Simulation summary

diffusion of the pair of substitutional Mg and a vacancy on Si sites along the coincidence interface of tetragonal MoSi2(110) with Ti-terminated TiN(111) (matched at 4:9 surface cells, rotated by 0.1°, TiN strained by 0.9% and 0.6%) was studied in RPBE (remark: the same calculation in r2SCAN missed its lab check; an idealized interface; may be too low, as the bulk's cell is small), where its migration barrier in the easiest direction minus the bulk's, plus the segregation energy equals -0.15 eV.